monoclinic AgAsPbS3 (P21/c, monoclinic), phosphorus on the sulfur site (P_S) (3-fold site), substitution level 1/12 by DFT-HSE06 (remark: doubtful: it includes the strain energy of another functional's geometry) → substitution energy 1.77 eV
rhombohedral Ag3NO3Se (R3c, rhombohedral), bromine on the selenium site (Br_Se), substitution level 1/4 by LAK (remark: doubtful: it includes the strain energy of another functional's geometry) → substitution energy 5.26 eV
A15 Mo3Si (Pm-3n, cubic), vanadium on the silicon site, substitution level 1/8 by DFT (LDA) (remark: doubtful: it includes the strain energy of another functional's geometry) → substitution energy 1.78 eV
alpha-C3Mg2, nickel on the carbon site (Ni_C) (2-fold site), substitution level 1/24 by vdW-DF2 (remark: doubtful: it includes the strain energy of another functional's geometry) → substitution energy 2.94 eV
cubic AlIrSc2 (Fm-3m, cubic), tantalum on the scandium site (Ta_Sc), substitution level 1/16 by rVV10 (remark: doubtful: it includes the strain energy of another functional's geometry) → substitution energy 1.23 eV
orthorhombic Cu2HgS4Si (Pmn21, orthorhombic), germanium on the mercury site (Ge_Hg), substitution level 1/4 by DFT-r2SCAN → substitution energy 0.64 eV
hexagonal Si3Y5 (P63/mcm, hexagonal), hafnium on the yttrium site (Hf_Y) (8-fold site), substitution level 1/20 by WC (remark: doubtful: it includes the strain energy of another functional's geometry) → substitution energy 0.36 eV
β-GaTe, Au substituting for Te, 1 in 16 by r2SCAN+rVV10 (remark: doubtful: it includes the strain energy of another functional's geometry) → substitution energy 1.90 eV
stannite-type Cu2GeTe4Zn, niobium on the germanium site (Nb_Ge), substitution level 1/5 by r2SCAN+rVV10 (remark: doubtful: it includes the strain energy of another functional's geometry) → substitution energy 0.21 eV
tetragonal FeNNi2Pd (P4/mmm, tetragonal), zinc on the iron site (Zn_Fe), substitution level 1/6 by vdW-DF2 (remark: doubtful: it includes the strain energy of another functional's geometry) → substitution energy -0.01 eV
rhombohedral Mo3V4 (R-3m, rhombohedral), manganese on the vanadium site (Mn_V) (site 1 of 2), substitution level 1/16 by SevenNet-0 (machine-learned potential) → substitution energy 0.23 eV
monoclinic InLaSr2Te4 (P2/m, monoclinic), iodine on the tellurium site (I_Te) (next to 2 In, 1 La and 3 Sr), substitution level 1/16 by DFT-HSE06 (remark: doubtful: it includes the strain energy of another functional's geometry) → substitution energy 0.21 eV
W2SSe3 (Pmm2), Sb substituting for Se (site 1 of 3), 1 in 12 by SevenNet-l3i5+D3(BJ) (machine-learned potential) → substitution energy 1.50 eV
hexagonal RhSnZr (P-62c, hexagonal), bismuth on the tin site (Bi_Sn), substitution level 1/12 by r2SCAN+SOC (remark: doubtful: it includes the strain energy of another functional's geometry) → substitution energy 1.01 eV
orthorhombic As3Ga7P4 (Imm2, orthorhombic), lead on the gallium site (Pb_Ga) (next to 3 As and 1 P), substitution level 1/14 by DFT-PBEsol → substitution energy 2.00 eV
tetragonal AuNiTi2 (P4mm, tetragonal), palladium on the nickel site (Pd_Ni), substitution level 1/8 by DFT-PBEsol → substitution energy -0.41 eV
wadsleyite (Mg2SiO4) (Imma), Cr substituting for Si, 1 in 4 by DFT-PBEsol → substitution energy 3.57 eV
NiS3SnTi, arsenic on the tin site (As_Sn) in a sheet, substitution level 1/6 by r2SCAN+rVV10 → substitution energy -0.09 eV
B2 RuV (Pm-3m, cubic), tin on the vanadium site (Sn_V), substitution level 1/16 by DFT-r2SCAN → substitution energy 0.33 eV
Ir3Ga2Al (P4/mmm), Si substituting for Ga, 1 in 8 by DFT-PBEsol → substitution energy -0.04 eV
HfRh2Ga (I4/mmm), Ru substituting for Rh, 1 in 16 by PET-OMat-S (machine-learned potential) → substitution energy 0.55 eV
pyrochlore La2O7Zr2, germanium on the oxygen site (Ge_O) (next to 4 La), substitution level 1/28 by DFT-r2SCAN → substitution energy 11.56 eV
monoclinic Al7Ba3Mg2 (C2/m, monoclinic), lithium on the magnesium site (Li_Mg), substitution level 1/6 by MS-B86bl (remark: doubtful: it includes the strain energy of another functional's geometry) → substitution energy -0.09 eV
rhombohedral N7Sc4Y3 (R-3m, rhombohedral), strontium on the yttrium site (Sr_Y) (site 1 of 2), substitution level 1/9 by DFT-PBEsol (remark: doubtful: it relaxed to a cell whose proportions differ from the given one's by over 8%) → substitution energy 3.76 eV